DFT results

Q: What does hybrid DFT (HSE06) give for Al incorporated on the Ga sublattice complexed with F in an interstitial position (Al_Ga–F_i) in InGaZnO4 [P2/m, #10] (Ga and Zn ordered in rows, charge 0, spin 1/2, about C1 symmetry, nucleus: F with 1 Al at 1.78 Å and 2 Zn at 1.97 to 2.13 Å, part of the defect, 2.18 Å from the atom with the most spin) (remark: in a test radical the isotropic part was over 25% off the all-electron value)?
A: The principal ¹⁹F hyperfine value (smallest in size) is -12.0 MHz, the principal ¹⁹F hyperfine value (middle in size) is -13.0 MHz, the principal ¹⁹F hyperfine value (largest in size) is 256 MHz and the core-polarization part of the isotropic ¹⁹F hyperfine coupling is -60.0 MHz.